Simulation summary

- hexagonal Na$_{2}$O (P6$_{3}$/mmc, no. 194): r2SCAN energy relative to the R-3m structure 82.10 meV/atom